Simulation summary

Calculations on HfPtSn2S8 in C2/m, No. 12 with DD-r2SCANH yield a calculated band gap of 1.70 eV.

Calculations on Ga2Te5 in I4/m, No. 87 (under uniaxial strain of +0.75% in the [100] direction) with HSE12 yield a lowest optical phonon at the zone centre (negative if imaginary) of 65.62 cm⁻¹.

Calculations on Mo2WRh5 in Amm2 with r2SCAN-L yield a formation energy of -0.19 eV per atom.

With HSE06, we obtain for SrYCd4 in I-4m2, No. 119 a density of states within about 0.2 eV of the Fermi level of 0.638 states/eV per atom, an elastic constant C11 of 34.59 GPa, an elastic constant C12 of 50.06 GPa, an elastic constant C13 of 31.96 GPa, an elastic constant C33 of 79.99 GPa and an elastic constant C44 of 5.47 GPa.

Calculations on Al5N2As2Sb in R3m, No. 160 with r2SCAN yield a lowest optical phonon at the zone centre (negative if imaginary) of 46.69 cm⁻¹.

Calculations on Na2ZrF6 in P-62m with PET-MAD-S 1.6 (machine-learned potential) yield an elastic constant C44 of 28.21 GPa, a Poisson's ratio (Hill average) of 0.299, a longitudinal speed of sound in a polycrystal of 5.218 km/s, a transverse speed of sound in a polycrystal of 2.794 km/s and an elastic Debye temperature of 415.9 K.

With PBEsol, we obtain for scheelite SrWO4 in I41/a (+0.8% uniaxial strain along [110]) a static dielectric constant of 9.5. As measured, unstrained SrWO4 (scheelite, I41/a) has a static permittivity of 8.1 (ceramic, microwave frequency).

Calculations on Mo3Cu in Cmmm, No. 65 with r2SCAN yield a formation energy of 0.16 eV per atom.

With r2SCAN, we obtain for Ba2SnF8 in C2/m, No. 12 a volume of 18.4 Å³ per atom.

With PBEsol, we obtain for Si5C3SnGe in Cm, No. 8 a density of states within about 0.4 eV of the Fermi level of 0.217 states/eV per atom, a shear modulus (Hill average) of 81.93 GPa, a Young's modulus (Hill average) of 199.8 GPa, a highest zone-centre vibration of the computed cell of 816.6 cm⁻¹, a Poisson's ratio (Hill average) of 0.219 and a longitudinal speed of sound in a polycrystal of 7.230 km/s.

Calculations on Cu2HgSnS4 in I-42m (+1% uniaxial strain along [110]) with PET-OMat-S (machine-learned potential) yield an energy relative to the unstrained cell of 0.410 meV/atom and a uniaxial stress, positive in tension of 0.617 GPa.

With r2SCAN-L, we obtain for LaPdSi in P-6m2 (+1.2% uniaxial strain along [1-100]) a density of states within about 0.2 eV of the Fermi level of 0.793 states/eV per atom, a mean Fermi velocity of 3.603 10⁵ m/s, an energy relative to the unstrained cell of 0.312 meV/atom and a uniaxial stress, positive in tension of 1.017 GPa.

With HSE06, we obtain for ordered LiInS1.5Se0.5 in C2, No. 5 a calculated band gap of 3.05 eV.

With r2SCAN+D3(BJ), we obtain for Mo3S3Se2Te in P3m1, No. 156 (under uniaxial strain of -0.8% in the [1-100] direction) a mean transverse strain of 0.192 %.

Calculations on TiZr2 in P6/mmm, No. 191 with SOGGA yield a volume of 19.9 Å³ per atom.

With rVV10, we obtain for InGa7Se6S2 in P3m1 (at 2 GPa) (remark: without LO-TO splitting) a highest zone-center phonon of 315 cm⁻¹.

Calculations on Ni2In3 in P-3m1, No. 164 (under uniaxial strain of +0.8% in the [11-20] direction) with LDA yield a density of states within about 0.2 eV of the Fermi level of 0.331 states/eV per atom, an energy relative to the unstrained cell of 0.477 meV/atom and a uniaxial stress, positive in tension of 0.982 GPa.

With DSH, we obtain for 6H-ZnS a calculated smallest direct gap of 4.061 eV. When it is measured, the band gap is 3.84 eV (6H).

Calculations on Ga2SiTe in I-42d, No. 122 with PBEsol+D3 yield a bulk modulus of 60 GPa.

Calculations on MgHgZnSe3 in P3m1, No. 156 (-1% isotropic strain within the (11-20) plane) with r2SCAN yield a volume of 25.8 Å³ per atom.

With PBEsol, we obtain for Fr2YInI6 in Fm-3m, No. 225 a volume of 48.3 Å³ per atom.

Calculations on GaAlB2N4 in R3m (-0.5% biaxial strain in the (0001) plane) with LAK yield a volume of 8.5 Å³ per atom.

With EAM (force field), we obtain for TaW2Mo in Immm, No. 71 (P = 8 GPa) a lowest optical phonon at the zone centre (negative if imaginary) of 120.3 cm⁻¹.

Calculations on Mo2RuRh3Si2 in I4mm, No. 107 with HSE06 yield a calculated band gap of 0.00 eV.

With r2SCAN, we obtain for Y2Sc2CAs2 in I4/mmm, No. 139 (remark: doubtful) a phonon-limited resistivity at 300 K of 130.8 μΩ cm.

Calculations on ordered Mg0.2Cd0.8Se in I-4m2, No. 119 with MS2 yield a formation energy of -0.73 eV per atom.

Calculations on Pt3Au2 in R-3m (+4.5% shear strain between [11-20] and [0001]) with EAM (force field) (remark: without LO-TO splitting) yield a highest zone-center phonon of 155 cm⁻¹.

With optB88-vdW, we obtain for SrCuP in P63/mmc, No. 194 (in the BaCuP lattice) a lowest optical phonon at the zone centre (negative if imaginary) of 77.35 cm⁻¹.

Calculations on PtAgCu2 in Fm-3m with HSE06 yield a calculated band gap of 0.00 eV.

With MS2, we obtain for CuSnBi in P63mc, No. 186 (remark: doubtful: it includes the strain energy of another functional's geometry) a formation energy of 0.08 eV per atom.

With HSE06, we obtain for Cs2SI4 in I4/mmm, No. 139 a formation energy of -0.95 eV per atom.

With HISS+SOC, we obtain for Zr3ZnN in Pm-3m, No. 221 a volume of 17.2 Å³ per atom.